strained cells' levels (r2SCAN, without spin-orbit coupling) gives Li6BeO4 (space group P4_2/nmc, tetragonal) (temperature: 300, bands: hse06, carriers: holes, doping: 19) a deformation potential constant for holes of 2.4 eV.